DFT results

compound; system; functional; remark; result
substitutional Ir at a top-layer Si site of the Si-terminated CoSi₂(111) surface; Ir displaced from the lattice site after relaxation; BEEF-vdW on rescaled rev-vdW-DF2 geometries; "the same calculation in rev-vdW-DF2 missed its lab check on pure metals; the thin clean slab is slightly more stable with its upper planes slid"; "formation energy of substitutional Ir on the Si site (referenced to the elemental solids) 0.30 eV; E_segr from a like site at 6.1 Å depth to this site (negative if exothermic) -0.06 eV"
one C atom filling a single Al vacancy 4.2 Å beneath the Al/Ni-terminated (110) facet of NiAl; C displaced from the lattice site after relaxation; r²SCAN+rVV10 on rescaled rev-vdW-DF2 geometries; "the same calculation in rev-vdW-DF2 missed its lab check on pure metals; metastable, as a structure with a displaced host atom lies lower"; energy cost of replacing one aluminum atom by carbon, relative to gaseous CH₄ less 2 H₂ and to solid aluminum 5.77 eV
Li atom occupying an W site in amorphous WN; mean value over the sites sampled; r²SCAN; "not checked against measurements; a learned potential made the glass"; substitutional defect formation energy (bulk Li and bulk W reservoirs) -0.98 eV
S in place of one Si atom 4.6 Å below the Si-terminated NiSi2(111) surface; -; rev-vdW-DF2; this method missed its lab check on pure metals; E_f(S_Si) referenced to H₂S(g) − H₂(g) and solid Si 1.05 eV
Zr atom occupying an Ti site in amorphous Ti₄₂C₁₇N₄₁; mean value over the sites sampled; PBEsol on r²SCAN geometries; "not checked against measurements; a learned potential made the glass"; substitutional defect formation energy (bulk Zr and bulk Ti reservoirs) 0.27 eV
single tin solute atom on a substitutional site 3.0 Å below the (101̄0) surface of ruthenium; -; BEEF-vdW on rescaled rev-vdW-DF2 geometries; the same calculation in rev-vdW-DF2 missed its lab check on pure metals; "E_sub (Sn replacing Ru, solid α-Sn and solid Ru references) 0.88 eV; E_segr from a like site at 4.6 Å depth to this site (negative if exothermic) 0.14 eV"
one phosphorus atom incorporated on the tungsten sublattice of tetragonal WSi₂ at 3.1 Å below the silicon-terminated (112) face; -; RPBE on rescaled rev-vdW-DF2 geometries; "the same calculation in rev-vdW-DF2 missed its lab check on pure metals; metastable, as a structure with a displaced host atom lies lower"; "substitutional incorporation energy (P source: gaseous PH₃ minus 3/2 H₂, W sink: crystalline W) 3.44 eV; E_segr from a like site at 5.1 Å depth to this site (negative if exothermic) -0.61 eV"
substitutional Cl on one Al site 2.3 Å below the Al-terminated θ-CuAl₂(001) surface; Cl displaced from the lattice site after relaxation; RPBE on rescaled rev-vdW-DF2 geometries; "the same calculation in rev-vdW-DF2 missed its lab check on pure metals; metastable, as a structure with a displaced host atom lies over 1 eV lower"; "Cl-for-Al substitutional energy with μ(Cl) = E(HCl, gas) − ½E(H₂, gas) and μ(Al) = E(solid Al) per atom 2.46 eV; E_segr from a like site at 4.7 Å depth to this site (negative if exothermic) 0.25 eV"
one Hf-for-Si substitution 1.5 Å deep in IrSi(011) with Si termination; unit cell with b < a < c; rev-vdW-DF2; "this method missed its lab check on pure metals; a whole plane shifted sideways, so it may depend on the slab's size"; formation energy of substitutional Hf on the Si site (referenced to the elemental solids) 0.42 eV
one Sb-for-Si substitution 4.1 Å deep in NbSi₂(101̄2) with Si termination; -; r²SCAN+rVV10 on rescaled rev-vdW-DF2 geometries; the same calculation in rev-vdW-DF2 missed its lab check on pure metals; substitutional incorporation energy (Sb source: gaseous SbH₃ minus 3/2 H₂, Si sink: crystalline Si) 0.00 eV
single As-for-Ti substitution 2.8 Å deep in the Si/Ti-terminated C54-TiSi₂(131) slab; shortest axis a, longest axis c, arsenic relaxes out of the lattice site; BEEF-vdW on rescaled rev-vdW-DF2 geometries; "the same calculation in rev-vdW-DF2 missed its lab check on pure metals; metastable, as a structure with a displaced host atom lies lower"; "substitutional incorporation energy (As source: gaseous AsH₃ minus 3/2 H₂, Ti sink: crystalline Ti) 3.42 eV; E_segr from a like site at 4.6 Å depth to this site (negative if exothermic) 0.02 eV"
Pt in place of one Cu atom in the top plane of the Cu(100) surface; -; RPBE on rescaled rev-vdW-DF2 geometries; the same calculation in rev-vdW-DF2 missed its lab check on pure metals; "formation energy of substitutional Pt on the Cu site (referenced to the elemental solids) -0.43 eV; E_segr from a like site at 5.4 Å depth to this site (negative if exothermic) 0.18 eV"
Si-doped W(110) (one substitutional Si in the topmost layer); -; rev-vdW-DF2; this method missed its lab check on pure metals; "formation energy of substitutional Si on the W site (referenced to the elemental solids) -1.15 eV; E_segr from a like site at 4.4 Å depth to this site (negative if exothermic) -1.65 eV"
ferromagnetic Ni(100) with one Ni atom at a depth of 3.4 Å replaced by Al; -; RPBE on rescaled rev-vdW-DF2 geometries; the same calculation in rev-vdW-DF2 missed its lab check on pure metals; "energy to replace one nickel atom with aluminum, using solid aluminum and ferromagnetic solid nickel as reservoirs -1.49 eV; E_segr from a like site at 5.2 Å depth to this site (negative if exothermic) 0.03 eV"
Si-terminated tetragonal MoSi₂(112) surface with one Si atom at 2.5 Å depth replaced by Mo; -; BEEF-vdW on rescaled rev-vdW-DF2 geometries; the same calculation in rev-vdW-DF2 missed its lab check on pure metals; "formation energy of substitutional Mo on the Si site (referenced to the elemental solids) 1.91 eV; E_segr from a like site at 4.4 Å depth to this site (negative if exothermic) -0.34 eV"
Ni/Si-terminated NiSi(111) with one Si atom in the outermost plane replaced by Hf; unit cell with b < a < c; r²SCAN+rVV10 on rescaled rev-vdW-DF2 geometries; the same calculation in rev-vdW-DF2 missed its lab check on pure metals; "formation energy of substitutional Hf on the Si site (referenced to the elemental solids) -0.03 eV; E_segr from a like site at 4.9 Å depth to this site (negative if exothermic) -0.56 eV"
one Ga-for-Si substitution 1.9 Å deep in PtSi(011) with Si termination; unit cell with b < a < c; rev-vdW-DF2; this method missed its lab check on pure metals; "substitutional incorporation energy (Ga source: gaseous GaH₃ minus 3/2 H₂, Si sink: crystalline Si) -1.47 eV; E_segr from a like site at 5.1 Å depth to this site (negative if exothermic) 0.24 eV"
Al/Ru-terminated RuAl(110) with one Ru atom 4.2 Å below the surface replaced by W; -; BEEF-vdW on rescaled rev-vdW-DF2 geometries; the same calculation in rev-vdW-DF2 missed its lab check on pure metals; formation energy of substitutional W on the Ru site (referenced to the elemental solids) 1.34 eV
substitutional Ni at the Ta site 1.2 Å below the Si-terminated TaSi₂(101̄2) surface; -; RPBE on rescaled rev-vdW-DF2 geometries; the same calculation in rev-vdW-DF2 missed its lab check on pure metals; "substitutional formation energy referenced to ferromagnetic solid Ni and to solid Ta 0.84 eV; E_segr from a like site at 4.2 Å depth to this site (negative if exothermic) -1.42 eV"
Sb substituting for one Si atom 2.1 Å beneath the Ru/Si-terminated (110) surface of CsCl-type RuSi; -; BEEF-vdW on rescaled rev-vdW-DF2 geometries; the same calculation in rev-vdW-DF2 missed its lab check on pure metals; "substitutional incorporation energy (Sb source: gaseous SbH₃ minus 3/2 H₂, Si sink: crystalline Si) 1.09 eV; E_segr from a like site at 4.2 Å depth to this site (negative if exothermic) -0.07 eV"
Al in place of one Ir atom 0.3 Å below the Al/Ir-terminated IrAl(110) surface; -; rev-vdW-DF2; this method missed its lab check on pure metals; "formation energy of substitutional Al on the Ir site (referenced to the elemental solids) 0.16 eV; E_segr from a like site at 4.4 Å depth to this site (negative if exothermic) -1.69 eV"
Sb in place of one Ir atom 3.8 Å below the Ir(100) surface; -; BEEF-vdW on rescaled rev-vdW-DF2 geometries; "the same calculation in rev-vdW-DF2 missed its lab check on pure metals; the real surface reconstructs, unlike this one"; substitutional incorporation energy (Sb source: gaseous SbH₃ minus 3/2 H₂, Ir sink: crystalline Ir) -0.18 eV
single indium solute atom on a substitutional site 4.5 Å below the (111) surface of palladium; -; rev-vdW-DF2; this method missed its lab check on pure metals; substitutional incorporation energy (In source: gaseous InH₃ minus 3/2 H₂, Pd sink: crystalline Pd) -4.03 eV
one Ge atom filling a single Co vacancy 3.0 Å beneath the Co/Si-terminated (100) facet of CoSi; -; r²SCAN+rVV10 on rescaled rev-vdW-DF2 geometries; "the same calculation in rev-vdW-DF2 missed its lab check on pure metals; the slab may have a lower magnetic state; the clean slab may be magnetic; metastable, as a structure with a displaced host atom lies over 1 eV lower"; energy to replace one cobalt atom with germanium, using solid germanium and ferromagnetic solid cobalt as reservoirs 2.95 eV
substitutional C at the Si site 0.4 Å below the Sc-terminated ScSi(010) surface; axes c < a < b; rev-vdW-DF2; this method missed its lab check on pure metals; energy cost of replacing one silicon atom by carbon, relative to gaseous CH₄ less 2 H₂ and to solid silicon 3.12 eV
single nickel solute atom on a substitutional site 4.0 Å below the (110) surface of rhodium; -; BEEF-vdW on rescaled rev-vdW-DF2 geometries; the same calculation in rev-vdW-DF2 missed its lab check on pure metals; "substitutional formation energy referenced to ferromagnetic solid Ni and to solid Rh 0.15 eV; E_segr from a like site at 5.2 Å depth to this site (negative if exothermic) 0.01 eV"
W substituting for one Al atom at a depth of 5.5 Å in Al-terminated γ-TiAl(110); orientation given in four-atom-cell notation; r²SCAN+rVV10 on rescaled rev-vdW-DF2 geometries; "the same calculation in rev-vdW-DF2 missed its lab check on pure metals; the slab may have a lower magnetic state"; formation energy of substitutional W on the Al site (referenced to the elemental solids) 1.10 eV
one O-for-Si substitution 5.3 Å deep in ZrSi₂(021) with Si termination; axes c < a < b, O relaxes off the site; BEEF-vdW on rescaled rev-vdW-DF2 geometries; the same calculation in rev-vdW-DF2 missed its lab check on pure metals; E_f(O_Si) referenced to H₂O(g) − H₂(g) and solid Si 1.96 eV
one iodine atom incorporated in MnP-type RhSi at the silicon lattice site 4.2 Å below the (011) surface terminated by silicon; unit cell with b < a < c; r²SCAN+rVV10 on rescaled rev-vdW-DF2 geometries; "the same calculation in rev-vdW-DF2 missed its lab check on pure metals; a whole plane shifted sideways, so it may depend on the slab's size"; I-for-Si substitutional energy with μ(I) = E(HI, gas) − ½E(H₂, gas) and μ(Si) = E(solid Si) per atom 3.14 eV
one Br-for-Al substitution 4.0 Å deep in Al₃Ti(110) with Al termination; -; r²SCAN+rVV10 on rescaled rev-vdW-DF2 geometries; the same calculation in rev-vdW-DF2 missed its lab check on pure metals; Br-for-Al substitutional energy with μ(Br) = E(HBr, gas) − ½E(H₂, gas) and μ(Al) = E(solid Al) per atom 2.02 eV
As in place of one Mo atom 1.4 Å below the Mo(100) surface; -; RPBE on rescaled rev-vdW-DF2 geometries; the same calculation in rev-vdW-DF2 missed its lab check on pure metals; "substitutional incorporation energy (As source: gaseous AsH₃ minus 3/2 H₂, Mo sink: crystalline Mo) 0.24 eV; E_segr from a like site at 4.6 Å depth to this site (negative if exothermic) -0.23 eV"
substitutional Ag at the Mo site 2.4 Å below the Si-terminated Mo₃Si(110) surface; -; r²SCAN+rVV10 on rescaled rev-vdW-DF2 geometries; the same calculation in rev-vdW-DF2 missed its lab check on pure metals; "formation energy of substitutional Ag on the Mo site (referenced to the elemental solids) 2.63 eV; E_segr from a like site at 4.1 Å depth to this site (negative if exothermic) -0.34 eV"